{"compound": "polar orthorhombic (Pca21) HfO2 with Ti on 12.5% of the cation sites", "system": "clamped to the polar phase's (111) plane at +2% biaxial strain, in its own lowest orientation, one quasi-random Hf28Ti4O64 cell", "method": "r²SCAN+rVV10", "remark": "not checked against measurements", "shortest edge of the pseudocubic cell [Å]": 5.007, "middle edge of the pseudocubic cell [Å]": 5.048, "longest edge of the pseudocubic cell [Å]": 5.292}